[rev-vdW-DF2] Bi₂CoAlO₆ in Pmm2, No. 25, (001) biaxial strain, ε = -1.6% (remark: not the ground state): average volume per atom = 13 Å3/atom